Simulation summary

Task: estimate the transition-state theory on r2SCAN+rVV10 result for the reaction MeSH → SMe* + H* (by S-H scission, opening one of the surface's Si-O bonds; MeSH = methanethiol) on amorphous SiO$_{2}$ with 4.1 OH/nm² (A = 1.45 nm², P = 10 Pa) (remark: this method missed its lab check on sticking probabilities; a lower path may exist; one patch of a glass that a learned potential made; the slab has a lower form; with estimated vibrations).
Answer: log10(ν / s⁻¹) of the reaction out of the adsorbed state at 250 °C 11.9 and log10[k(250 °C)/s⁻¹] for the adsorbed precursor state reacting -4.2

Q: What does transition-state theory on r2SCAN+rVV10 give for the reaction O-[C4H12NSi]* + MoCl5 → O-MoCl4* + [C4H12NSi]Cl at a full inhibitor layer of bis(dimethylamino)dimethylsilane (bound by SiMe2(NMe2)2 + H* → SiC4H12N* + C2H7N; 1.7 per nm²) on amorphous HfO$_{2}$ with 6.7 OH/nm² (A = 1.19 nm², P = 10 Pa) (remark: not checked against measurements; an unconfirmed saddle; one patch of a glass that a learned potential made; other bonds change too; with estimated vibrations)?
A: The log10(ν / s⁻¹) of the reaction out of the adsorbed state at 400 °C is 11.2 and the log10[k(400 °C)/s⁻¹] for the adsorbed precursor state reacting is 6.6.

Task: estimate the transition-state theory on r2SCAN+rVV10 result for the reaction RuO4 → RuO4* (between the inhibitors) at a full inhibitor layer of butanethiol (bound by BuSH → C4H9S* + ½ H2; 5.7 per nm²) on Ru(0001) (clean surface) (A = 1.57 nm², P = 10 Pa) (remark: not checked against measurements; each molecule is taken to wait as the bound ion; from a constrained structure, not a true saddle; the adsorbed precursor is ionized, so this holds only at about one per cell; the inhibitors move aside, over an unknown barrier; the top may be a constrained point on the way into the layer; with estimated vibrations).
Answer: log10(ν / s⁻¹) of the reaction out of the adsorbed state at 250 °C 12.1 and log10[k(250 °C)/s⁻¹] for the adsorbed precursor state reacting -1.8

Q: What does transition-state theory on r2SCAN+rVV10 give for the reaction HfCl4 → HfCl3* + Cl* at a full inhibitor layer of acetic acid (bound by AcOH → C2H3O2* + ½ H2; 7.4 per nm²), less one molecule per cell, on W(110) (clean surface) (A = 1.48 nm², P = 10 Pa) (remark: not checked against measurements; the inhibitors move aside, over an unknown barrier; with estimated vibrations)?
A: The log10(ν / s⁻¹) of the reaction out of the adsorbed state at 250 °C is 11.3 and the log10[k(250 °C)/s⁻¹] for the adsorbed precursor state reacting is -6.4.